DFT results

diamond cubic Si [Fd-3m], Ag on Si's site next to interstitial H, charge -1, spin 1/2, about Cs symmetry, nucleus: H with 1 Si at 1.55 Å and 1 Ag at 1.76 Å, part of the defect, 2.92 Å from the atom with the most spin by r2SCAN on HSE06 geometries (remark: not fully relaxed) -> isotropic hyperfine constant a of the ¹H nucleus 0.33 MHz, T(¹H) (A∥ = A<sub>iso</sub> + 2T) -1.37 MHz, atomic spin population (Voronoi partitioning) 0.021 electrons
amorphous In-Ga-Zn oxide (In:Ga:Zn = 1:2:1), Ga atom (with a share of the trapped electrons; neighbours O at 1.90, 1.99, 2.00 and 2.20 Å; nearest metal Zn at 2.45 Å; 2.6 Å from the defect) at interstitial H (charge -1; as a hydroxyl; nearest metals Ga at 2.5 Å, Ga at 2.6 Å, Ga at 2.6 Å, Ga at 2.6 Å and In at 2.6 Å) by r2SCAN meta-GGA (remark: not checked against measurements; a learned potential made the glass; metals trap two of the electrons, and in HSE06 such forms are almost never as stable as charge +1; without the cell's charged background, about 0.2 eV higher per unit of positive charge; with the core hole its sign may differ) -> ΔE<sub>B</sub>(Ga 1s, initial state) with respect to the pristine-film Ga average -0.34 eV, initial-state Ga 1s core-level shift (CLS) from the same atom's binding energy in the pristine structure -0.23 eV
two-layer PtS<sub>2</sub> slab with parallel orientation and AbC-AbC stacking order, sites lettered from the bottom, anions in capitals by r2SCAN+rVV10 -> vertical distance between the nearest atomic planes of adjacent layers 2.773 Å, interlayer shear mode of rigid layers 23.7 cm-1, rigid-layer LBM frequency 25.2 cm-1
the aqueous equilibrium [Mn(H2O)6]³⁺ ⇌ [Mn(OH)(H2O)5]²⁺ + H⁺ by ωB97M-V/SMD//B3LYP-D4 with 12 explicit outer waters (remark: this method missed its lab check; the method's mean absolute error on like measurements is 1.6 log units; a structure keeps a stray imaginary mode) -> pKa (25 °C) -2.2, standard free energy of reaction (ΔG°_r, 25 °C) -12.3 kJ/mol
an adlayer of HCOO on Ir(211), 1.09 nm² cell by RPBE//rev-vdW-DF2 -> adlayer energy of formation normalized per adsorbate, 8.2 adsorbates per nm², reference gases H<sub>2</sub>O, CH<sub>4</sub> and H<sub>2</sub> 2.43 eV, adlayer energy of formation normalized per adsorbate, 9.1 adsorbates per nm², reference gases H<sub>2</sub>O, CH<sub>4</sub> and H<sub>2</sub> 2.70 eV, adlayer energy of formation normalized per adsorbate, 11.0 adsorbates per nm², reference gases H<sub>2</sub>O, CH<sub>4</sub> and H<sub>2</sub> 3.03 eV
Ge–Si bond cleavage in Ge(OH)<sub>2</sub>F-SiH<sub>3</sub> (a cluster model of SiGe) by OH⁻ in aqueous solution, 3 further explicit waters, etchant at 1 mol/L, associative path by ωB97M-V/SMD//B3LYP-D4 (remark: this method missed its lab check) -> electronic complexation energy (reactant complex minus separated reactants) -73.5 kJ/mol, E<sub>elec</sub> rel. to isolated reactants (TS1, Ge-O formation/H transfer) -48.1 kJ/mol, electronic energy change on forming the intermediate adduct from the isolated reactants -107.1 kJ/mol, electronic energy ΔE<sub>el</sub> of the second TS (H transfer with rupture of the Ge–Si bond) referenced to the infinitely separated reactants 29.8 kJ/mol, electronic energy of the exit-channel complex relative to the separated-reactant asymptote -128.6 kJ/mol
H<sub>2</sub>O + SiH<sub>3</sub>Br → HBr + SiH<sub>3</sub>(OH) (in water), undissociated molecules at 1 mol/L in pure water, no explicit solvent by PBE0-D3(BJ)/SMD//B3LYP-D4 (remark: checked against only a few measurements) -> reaction free energy at 25 °C 12.1 kJ/mol
IrAl [Pm-3m], free-standing 1.05 nm thick (100) film, 7 atomic layers, both faces Al-terminated by RPBE on rescaled r2SCAN geometries (remark: not checked against measurements) -> per-atom excess energy E<sub>exc</sub> vs. bulk (0 K, extra atoms vs. Al metal) 0.243 eV atom⁻¹, E<sub>excess</sub>/A<sub>nominal</sub> at 0 K (surplus atoms vs. metallic Al) 1.49 J/m²
α-quartz SiO2 [P3221], Fe on Si's site, charge 0, spin 2, about C2 symmetry, nucleus: Fe with 4 O at 1.74 to 1.76 Å, part of the defect and with the most spin by HSE06 hybrid DFT (remark: transition-metal guests' couplings missed their lab check; the orbital term is left out, and may be large) -> smallest-magnitude eigenvalue of the iron-57 hyperfine A-tensor -9.37 MHz, principal component of the ⁵⁷Fe hyperfine tensor (second largest in magnitude) -17.8 MHz, largest-magnitude principal component of A(⁵⁷Fe) -19.6 MHz, core-electron contribution to the iron-57 contact hyperfine constant -28.6 MHz
Au_2 on clean TaC(100), lowest form found, unreacted with the surface by RPBE (remark: the same calculation in r2SCAN+rVV10 missed its lab check) -> energy released per atom when isolated adatoms aggregate into the cluster (positive if exothermic) 0.04 eV, reaction energy for cluster(N) → cluster(N−1) + isolated adatom, all adsorbed 0.07 eV, formation energy per atom with respect to bulk metal 0.35 eV, E<sub>b</sub> = (E<sub>slab</sub> + n E<sub>atom</sub> − E<sub>cluster</sub>/slab)/n 2.11 eV
ZnInGaO4 [R3m], As on In's site, ordered model, charge +2, no free-carrier scattering, 1e20 defects/cm³ by r2SCAN + T-matrix and Boltzmann transport (remark: this method missed its lab check on dopants that give free carriers; the defect's scattering is probably a little low; the real, disordered material conducts heat much less well) -> average defect scattering rate of 0.5 THz phonons from the force-constant difference alone 0.017 ns⁻¹, average defect scattering rate of 1 THz phonons from the force-constant difference alone 0.23 ns⁻¹, average defect scattering rate of 1.5 THz phonons from the force-constant difference alone 1.1 ns⁻¹, average defect scattering rate of 2 THz phonons from the force-constant difference alone 3.8 ns⁻¹, average defect scattering rate of 3 THz phonons from the force-constant difference alone 56 ns⁻¹, average defect scattering rate of 4 THz phonons from the force-constant difference alone 83 ns⁻¹
NbC [No. 225], cleavage along the (110) plane, cut between atomic planes 1.58 Å apart, with Nb and C outermost on both sides by RPBE on rescaled r2SCAN geometries (remark: not checked against measurements; may be of another magnetic state; may depend on the slab's thickness) -> work of cleavage into two relaxed (1×1) surfaces 5.50 J/m²
C<sub>6</sub>H<sub>6</sub>/Cu(111) by rev-vdW-DF2 -> ΔZPE of adsorption 0.01 eV, q<sub>Bader</sub>(ads) 0.03 e, ΔΦ (after minus before adsorption) at one adsorbate per 0.9 nm² -0.70 eV, wavenumber of the stiffest harmonic adsorbate mode 3092 cm-1
bixbyite In2O3 [Ia-3], interstitial O, charge +1, spin 1/2, about C1 symmetry, nucleus: O with 1 O at 1.32 Å and 2 In at 2.18 to 2.32 Å, part of the defect and with the most spin by HSE06 hybrid DFT -> PAW-sphere p spin population of the atom 0.461 electrons
gas-phase dissociative ionization e⁻ + SnPhCl3 → SnPhCl2 + Cl⁺ + 2 e⁻ by PBE0-D3(BJ)//ωB97X-D3(BJ) (remark: not checked against measurements) -> minimum energy thermochemically required for the reaction at 0 K 16.66 eV
m-HfO<sub>2</sub>, substitutional Ta on the Hf site, net spin 0 μB at charge +1 and 1 μB at charge 0 by DD-r2SCAN (remark: such values missed their lab check) -> Franck–Condon energy E<sub>FC</sub> in final charge state +1, from the ground-state geometry of initial charge state 0 0.94 eV, Huang–Rhys factor for lattice relaxation after the charge-state change 0 → +1, evaluated in charge state +1 15, ħΩ (charge +1, +1/0 configuration coordinate) 54 meV, Franck–Condon energy E<sub>FC</sub> in final charge state 0, from the ground-state geometry of initial charge state +1 0.91 eV, Huang–Rhys factor for lattice relaxation after the charge-state change +1 → 0, evaluated in charge state 0 15, ħΩ (charge 0, +1/0 configuration coordinate) 52 meV